Calculated properties

HSE06 gives Cs3Re2OCl10 (I4/mmm) a calculated smallest direct gap of 1.30 eV. r2SCAN+rVV10 shifted to the HSE06 gap gives Ca6N2Te3 (I4/mmm) a calculated E_onset − Eg of 0.16 eV, an energy at which direct absorption first reaches 10 per micrometre of 3.40 eV, an α_dir(589 nm) of 0.076 per μm and an ideal solar cell efficiency η (thickness L = 0.5 μm, direct absorption) of 17.4 %. r2SCAN with spin–orbit coupling gives dimagnesium carbide (Fm-3m, cubic) an energy separation between the VBM and the split-off band of 0.008 eV, a spin splitting of the valence band of 0.00 meV, a valence-band linear Rashba/Dresselhaus spin-splitting coefficient of 0.00 eV Å, a CB spin splitting of 0.00 meV and a k-linear conduction-band spin-splitting coefficient of 0.00 eV Å. r²SCAN predicts that intermetallic BaPd3Au2 (P6/mmm, hexagonal) has an absolute value of the nuclear quadrupole coupling constant of palladium of 114 MHz and a highest-frequency Pd NQR line of 30.8 MHz. r²SCAN predicts that barium gold aluminum silicide (Ba2Au3Al4Si) (P-4m2, tetragonal) has a Ba-site Vzz of -4.19 ×10²¹ V/m², a quadrupole asymmetry parameter for barium of 1, an absolute value of the nuclear quadrupole coupling constant of barium of 23.9 MHz, a highest-frequency Ba NQR line of 13.8 MHz, a Si-site Vzz of -4.38 ×10²¹ V/m² and a quadrupole asymmetry parameter for silicon of 0.00. r²SCAN gives intermetallic Sr2Ga2Sn3 (Cmcm, orthorhombic) a Sr 4d projected DOS at the Fermi level (states/eV per Sr atom) of 0.32, a Ga 4s projected DOS at the Fermi level (states/eV per Ga atom) of 0.16, a Ga 4p projected DOS at the Fermi level (states/eV per Ga atom) of 0.32, a Sn 5s projected DOS at the Fermi level (states/eV per Sn atom) of 0.075 and a Sn 5p projected DOS at the Fermi level (states/eV per Sn atom) of 0.36. HSE06 predicts that B1 Sc5 Te4 (I4/m, tetragonal) has a calculated band-gap energy of 0.00 eV. r²SCAN gives calcium yttrium indium nitride (CaY2InN) (P4/mmm, tetragonal) a colour parameter L* of 73, an a* coordinate in CIELAB color space of -4, a colour coordinate b* of -1 and a C* of 4.